Crystal; Space group; Case; Method; Remark; Isotropic ²⁷Al HFCC [MHz]; Axial part b of the aluminum-27 hyperfine interaction (A∥ = A_iso + 2b) [MHz]
α-Al2O3; R-3c; Y on Al's site next to a vacancy of Al, charge 0, spin 1/2, about C1 symmetry, nucleus: Al with 6 O at 1.82 to 2.00 Å, 1.87 Å from the atom with the most spin; HSE; "a lower, rearranged state exists; the isotropic part lacks core polarization"; -24.1; 1.25